[HSE12s] Ba2GaAsP (space group Pmmn), neutral Ga-on-As antisite, 30-atom cell: electronic DOS in a window of about ±0.4 eV centered on the Fermi energy = 0.312 states/eV per atom
[r2SCAN+D3(BJ)-ATM] Li2MgBr4 (space group Cmmm), Au substituting for Mg, 1 in 8: net spin magnetization integrated over the cell = 1 Bohr magnetons, maximum local spin moment = 0.400 Bohr magnetons
[GGA-PBEsol] α-BiB3O6 (space group C2): static dielectric constant κ = 8.5 [lab value: static permittivity 13.8 (α, single crystal, 298 K, component eps33, constant stress)]
[GGA-PBEsol] (100) orthorhombic Au3SbBi2 surface (space group Cmcm, #63), 20.4 Å film: surface energy γ = 0.63 J m⁻²
[HSE06 hybrid DFT] Hf2Se3 (space group P21/m) (remark: doubtful: it includes the strain energy of another functional's geometry): E_f = -1.40 eV atom⁻¹
[r2SCAN+D3(BJ)] monoclinic TiSnSe2Te2 (space group P2/m, #10), neutral interstitial tin, 24-atom cell, from the pure elements: formation energy = 0.11 eV
[r2SCAN meta-GGA] intermetallic Rh2Ni3, thin film exposing the (0001) face, about 10 Å thick ({111} on the underlying cubic axes), with Pt for the outermost Ni: electronic DOS in a window of about ±0.2 eV centered on the Fermi energy = 1.148 states/eV per atom
[HSE06 hybrid DFT] Li2AcBS4 (space group I-42m): theoretical bandgap energy = 2.81 eV